[r²SCAN+rVV10] single Nb adatom at a close-packed step on the Ni(100) surface (remark: this method missed its lab check on barriers; the adatom is metastable, as it's lower once it enters or rearranges the surface): hopping activation energy on the upper side of the step, on the terrace = 0.872 eV, energy barrier for hops parallel to the step, at its lower edge = 0.449 eV, hopping barrier for interlayer transport down the step, measured from the upper-edge site = 1.665 eV, Ehrlich–Schwoebel barrier for hopping (step-descent saddle energy minus terrace saddle energy) = 1.135 eV, activation energy for step descent via the exchange mechanism, starting at the upper edge = 0.538 eV, Ehrlich–Schwöbel barrier via atomic exchange (saddle-point energy at the step minus that on the terrace) = 0.008 eV
[r2SCAN] purple gold in Fm-3m, no. 225, Ar(i) diffusion, on the way Ar takes a site of Al and pushes that atom out (remark: not checked against measurements): activation barrier for 3D migration neglecting zero-point vibrational energy = 0.40 eV, 3D migration energy barrier Em with zero-point correction = 0.38 eV
[r2SCAN] interstitial H near the Al2O3/Ge(001) interface, 0.7 Å into the amorphous Al2O3 from interface 1, the upper (001) face of Ge against Al2O3, bonded to 1 O at charge +1, bonded to 1 O at charge -1, Fermi level at the VBM of Ge, against H2 molecules (remark: one site in one model; includes a wider rearrangement of the stack; the H stays a proton, with its electrons on the stack's own atoms; not checked against measurements): defect formation energy in charge state 0 = 0.18 eV
[harmonic transition-state theory on optB88-vdW//rev-vdW-DF2] elementary step H2O2* ⟶ OOH* + H* on a Rh(111) surface precovered with hexafluoroacetylacetonate at 1.3 nm⁻², 1.57 nm² cell, hfac: hexafluoroacetylacetonate (remark: the same calculation in rev-vdW-DF2 missed its lab check on clean surfaces' barriers; any barrier to entering the layer is left out; only an estimate, as no saddle converged; may be too fast, as any rise to the separated fragments isn't counted; a reactant or product has no intact minimum): log10(reaction probability per collision from the gas) at 300 °C, site blocking by the layer ignored = -2.1